Calculated properties

- Mg6Rh2Pt (#164): r²SCAN near-Fermi-level density of states (DOS, window half-width ≈ 0.4 eV) 0.306 states/eV per atom
- V2W3C2N3 (P3m1), Mo substituting for W (site 3 of 3), 1 in 12: r2SCAN+SOC near-Fermi-level density of states (DOS, window half-width ≈ 0.4 eV) 0.231 states/eV per atom
- NiAs-type TiSe, sulfur atom occupying a selenium lattice site, 1 out of 18: HSE near-Fermi-level density of states (DOS, window half-width ≈ 0.4 eV) 0.406 states/eV per atom
- Fe8Co5Ni3 (#99): PBEsol+SOC near-Fermi-level density of states (DOS, window half-width ≈ 0.4 eV) 1.102 states/eV per atom, largest atomic spin magnetic moment 2.770 Bohr magnetons, maximum absolute site-resolved orbital moment m_orb 0.071 Bohr magnetons
- Y3Pt2Zn9 (C2/m): r²SCAN near-Fermi-level density of states (DOS, window half-width ≈ 0.4 eV) 0.438 states/eV per atom
- Hf3TiAs4 (P3m1), V substituting for Ti, 1 in 4: GGA-PBEsol near-Fermi-level density of states (DOS, window half-width ≈ 0.4 eV) 0.391 states/eV per atom, spin polarization near the Fermi level 7.02 %, net spin magnetization integrated over the cell 0.764 Bohr magnetons, largest atomic spin magnetic moment 1.015 Bohr magnetons
- zeta-Ti4N3: HSE (remark: doubtful: the average over energy may be far from the value at the Fermi level itself, and can even change the other way) near-Fermi-level density of states (DOS, window half-width ≈ 0.4 eV) 0.341 states/eV per atom
- Co2PtCu2 (C2/m), Mn substituting for Cu, 1 in 14: GGA-PBEsol near-Fermi-level density of states (DOS, window half-width ≈ 0.4 eV) 0.924 states/eV per atom, spin polarization near the Fermi level -47.44 %, net spin magnetization integrated over the cell 26.98 Bohr magnetons, largest atomic spin magnetic moment 3.101 Bohr magnetons
- Ag2CuSnS4 (I-4), Bi substituting for Sn, 1 in 4: AM05 near-Fermi-level density of states (DOS, window half-width ≈ 0.4 eV) 0.556 states/eV per atom
- 211 MAX phase V2AlC: DFT-LDA near-Fermi-level density of states (DOS, window half-width ≈ 0.4 eV) 0.551 states/eV per atom
- NiZn6 (#63), aluminum atom occupying a zinc lattice site (next to 2 Ni and 7 Zn), 1 out of 24: HISS near-Fermi-level density of states (DOS, window half-width ≈ 0.4 eV) 0.189 states/eV per atom
- Cr3Ge (#223): DFT-LDA near-Fermi-level density of states (DOS, window half-width ≈ 0.4 eV) 0.727 states/eV per atom
- YPtP (P-6m2): HSE near-Fermi-level density of states (DOS, window half-width ≈ 0.4 eV) 0.289 states/eV per atom
- Ta2CoAl3 (#166): r²SCAN near-Fermi-level density of states (DOS, window half-width ≈ 0.4 eV) 0.732 states/eV per atom
- Ni3In (#194): BLYP near-Fermi-level density of states (DOS, window half-width ≈ 0.4 eV) 1.123 states/eV per atom, largest atomic spin magnetic moment 0.163 Bohr magnetons
- Sc3PdO (#63): GGA-PBEsol near-Fermi-level density of states (DOS, window half-width ≈ 0.4 eV) 0.807 states/eV per atom